compound, functional, remark, result
C2/c SnNb2O6(100) on Pnma Ca2SiO4(010), r²SCAN+rVV10, -, W_sep 1.21 J/m²; shortest nearest-neighbor distance across the interface 2.06 Å; interface dipole Δ 1.35 eV
hexagonal BN(0001)/cubic TiCoSb(110), r²SCAN+rVV10, -, W_sep 0.40 J/m²; shortest nearest-neighbor distance across the interface 2.24 Å; interface dipole Δ -0.76 eV
monoclinic ZnWO4(010)/cubic SrTe(100), r²SCAN+rVV10, -, W_sep 0.93 J/m²; shortest nearest-neighbor distance across the interface 2.65 Å; interface dipole Δ 0.43 eV
tetragonal MnPt(110)/cubic La2Zr2O7(110), r²SCAN+rVV10, this method failed a lab check: work of separation, W_sep 1.26 J/m²
Al3Sc(111)/LiF(110) interface, r²SCAN+rVV10, this method failed a lab check: a work of adhesion's change between two substrates, W_sep 0.58 J/m²; work of adhesion (limited to the metal's work of cohesion) 0.58 J/m²; Young–Dupré contact angle 128 degrees
monoclinic Ta2Se3(10-1)/cubic Co2MnSi(110), r²SCAN+rVV10, -, W_sep 1.27 J/m²; shortest nearest-neighbor distance across the interface 2.38 Å; work function of Ta2Se3 minus that of Co2MnSi -0.17 eV
tetragonal FePd(001)/monoclinic Gd3BiO3(100), r²SCAN+rVV10, this method failed a lab check: work of separation, W_sep 2.04 J/m²
Na(110) on Hf-ended SrHfO3(101) (orthorhombic perovskite structure), r²SCAN+rVV10, this method failed a lab check: a work of adhesion's change between two substrates, W_sep 0.82 J/m²; work of adhesion (limited to the metal's work of cohesion) 0.53 J/m²; Young–Dupré contact angle 0 degrees
"tetragonal InGaP2(112) [zincblende (110)]/tetragonal ZnSnAs2(110), fit 3", r²SCAN+rVV10, -, W_sep 1.66 J/m²; distance between the closest film and substrate atoms 2.35 Å; interface dipole Δ 0.04 eV
hexagonal Zr2N2S(0001)/rhombohedral GeSb2Te4(0001), r²SCAN+rVV10, -, W_sep 0.35 J/m²; shortest nearest-neighbor distance across the interface 3.11 Å; interface dipole Δ 0.25 eV
I4/mmm TiAl3(112) on C2/c Ta2O5(100), r²SCAN+rVV10, this method failed a lab check: work of separation, W_sep 1.63 J/m²
Bi(0001)/Si-terminated Ti3SiC2(0001) interface, r²SCAN+rVV10, -, W_sep 0.88 J/m²; work of adhesion (limited to the metal's work of cohesion) 0.62 J/m²; Young–Dupré contact angle 0 degrees; equilibrium interfacial distance d_0 2.24 Å
cubic BeTe(110)/tetragonal ZnAl2Te4(100), r²SCAN+rVV10, -, W_sep 0.11 J/m²; shortest nearest-neighbor distance across the interface 3.82 Å; interface dipole Δ -0.01 eV
Cu(001)/BaO(001) interface, r²SCAN+rVV10, this method failed a lab check: a work of adhesion's change between two substrates, W_sep 0.88 J/m²; work of adhesion (limited to the metal's work of cohesion) 0.88 J/m²; Young–Dupré contact angle 124 degrees
orthorhombic PtSi(101)/tetragonal InGaP2(112) [zincblende (110)], r²SCAN+rVV10, this method failed a lab check: work of separation, W_sep 1.68 J/m²
orthorhombic AuSn4(001)/tetragonal La2Pd2O5(100), r²SCAN+rVV10, this method failed a lab check: work of separation, W_sep 0.89 J/m²
CuAu(101)/anatase-structured TiO2(001) interface, r²SCAN+rVV10, this method failed a lab check: a work of adhesion's change between two substrates, W_sep 0.84 J/m²; work of adhesion (limited to the metal's work of cohesion) 0.84 J/m²; Young–Dupré contact angle 114 degrees
cubic ZrO2(111)/cubic Ge(111), r²SCAN+rVV10, -, W_sep 0.83 J/m²; shortest nearest-neighbor distance across the interface 1.92 Å; interface dipole Δ -0.53 eV
orthorhombic ZrO2(110)/cubic BaSnO3(110), r²SCAN+rVV10, -, W_sep 2.14 J/m²; shortest nearest-neighbor distance across the interface 2.00 Å; interface dipole Δ -0.59 eV
TiAl(101)/BaO-terminated BaTiO3(001) interface, r²SCAN+rVV10, the interface didn't stay intact; this method failed a lab check: a work of adhesion's change between two substrates, W_sep 1.08 J/m²; work of adhesion (limited to the metal's work of cohesion) 1.08 J/m²; Young–Dupré contact angle 118 degrees
cubic ZrMo2(110)/tetragonal IrO2(100), r²SCAN+rVV10, -, W_sep 6.04 J/m²; shortest nearest-neighbor distance across the interface 1.95 Å; work function of ZrMo2 minus that of IrO2 -2.28 eV
C2/m As2Te3(100) on P4mm BaTiO3(100), r²SCAN+rVV10, -, W_sep 0.31 J/m²; shortest nearest-neighbor distance across the interface 2.86 Å; interface dipole Δ -0.52 eV
Cr(110) on TaC(110) (rock salt structure), r²SCAN+rVV10, -, W_sep 4.60 J/m²; work of adhesion (limited to the metal's work of cohesion) 4.60 J/m²; Young–Dupré contact angle 62 degrees; equilibrium interfacial distance d_0 1.80 Å
Ni(111)/Li2CO3(001) interface, r²SCAN+rVV10, this method failed a lab check: a work of adhesion's change between two substrates, W_sep 0.46 J/m²; work of adhesion (limited to the metal's work of cohesion) 0.46 J/m²; Young–Dupré contact angle 145 degrees
Co(0001) on Ga2O3(100) (β-gallia structure), r²SCAN+rVV10, this method failed a lab check: a work of adhesion's change between two substrates, W_sep 1.02 J/m²; work of adhesion (limited to the metal's work of cohesion) 1.02 J/m²; Young–Dupré contact angle 127 degrees
cubic VN(100)/monoclinic CuAl(001), r²SCAN+rVV10, -, W_sep 2.17 J/m²; shortest nearest-neighbor distance across the interface 1.94 Å; work function of VN minus that of CuAl -0.24 eV
monoclinic TiO(20-1)/orthorhombic NbB(010), r²SCAN+rVV10, -, W_sep 3.10 J/m²; shortest nearest-neighbor distance across the interface 2.13 Å; work function of TiO minus that of NbB -1.47 eV
C2/m Sr2Ru3O10(10-1) on P4/nmm Bi2OS2(001), r²SCAN+rVV10, this method failed a lab check: work of separation, W_sep 0.81 J/m²
cubic SnF3(111)/rhombohedral SrCN2(01-12), r²SCAN+rVV10, -, W_sep 0.71 J/m²; shortest nearest-neighbor distance across the interface 2.13 Å; interface dipole Δ 0.35 eV
In(101) on Ga2O3(100) (β-gallia structure), r²SCAN+rVV10, this method failed a lab check: a work of adhesion's change between two substrates, W_sep 0.41 J/m²; work of adhesion (limited to the metal's work of cohesion) 0.41 J/m²; Young–Dupré contact angle 102 degrees
Pnma NiSi(001) on I-43d Bi4Ge3O12(100), r²SCAN+rVV10, this method failed a lab check: work of separation, W_sep 1.74 J/m²
tetragonal Nb5Si3(110)/orthorhombic FeSi2(201), r²SCAN+rVV10, this method failed a lab check: work of separation, W_sep 4.46 J/m²